{"formula": "CeCoGe3", "case": "(100) slab, ≈11 Å thick, Ce → Y substitution at the outermost Ce sites", "xc": "SOGGA", "remark": "doubtful", "density of electronic states g(E) within roughly 0.2 eV on either side of the Fermi level [states/eV per atom]": 0.997, "spin polarization near the Fermi level [%]": 28.00}
{"formula": "TiSiGe(010) surface", "sg": "Fdd2", "case": "slab thickness = 8.6 Å", "xc": "PET-OMat-S (machine-learned potential)", "γ_surf [J/m^2]": 1.50}
{"formula": "orthorhombic antimony triselenide", "sg": "Pnma", "xc": "PBEsol+D3", "remark": "doubtful: it includes the strain energy of another functional's geometry", "formation enthalpy [eV per atom]": -0.24, "measured": "formation enthalpy -128.7 kJ/mol (298.15 K, weighted average of two determinations, calorimetry)"}
{"formula": "Sn2Te5", "sg": "C2/m", "xc": "DFT-r2SCAN", "separation of the closest pair of atoms [Å]": 2.837}